Calculations on La₂CoNiO₆ [R-3] (+3.6% shear strain between [11-20] and [1-100]) with MACE-MPA-0 (machine-learned potential) yield a lowest optical phonon at the zone centre (negative if imaginary) of 46.18 cm⁻¹.

With DFT (PBEsol), we obtain for Pb₃Sn₂S₄Se [R3m] (-0.8% biaxial strain in the (0001) plane) a lowest optical phonon at the zone centre (negative if imaginary) of 35.36 cm⁻¹.

Calculations on BaPbI [R-3m] with rev-vdW-DF2 yield a lowest optical phonon at the zone centre (negative if imaginary) of 35.30 cm⁻¹.

Calculations on NiAu4Ag [P4/mmm] with DFT (PBEsol) yield a lowest optical phonon at the zone centre (negative if imaginary) of 50.23 cm⁻¹.